At the r2SCAN level, W on an Al site at the Σ5 (310)[001] symmetric tilt grain boundary of θ-phase CuAl$_{2}$ (most stable solute configuration, Γ = 1/0.91 atoms/nm²) shows a shortest W-Al distance from the solute of 2.61 Å, a shortest W-Cu distance from the solute of 2.71 Å, a Hirshfeld spin moment of the W solute of 0.00 μB and a Voronoi cell volume of the W solute of 15.2 Å3.